{"formula": "clean (110)-oriented NiAl surface", "case": "P atom (bonded to 2 Ni and 2 Al of the surface) of reacted PCl3 (split into P (on Al and Ni) and 3 × Cl (on Al and Ni)), coverage = 1.08/nm2", "xc": "r2SCAN+rVV10", "remark": "other products may be lower", "min. P-Ni bond length (to surface) [Å]": 2.23, "longest P–Ni bond length to the surface [Å]": 2.25, "min. P-Al bond length (to surface) [Å]": 2.42, "longest P–Al bond length to the surface [Å]": 2.48, "height relative to the topmost heavy atom of the surface before adsorption [Å]": 1.5}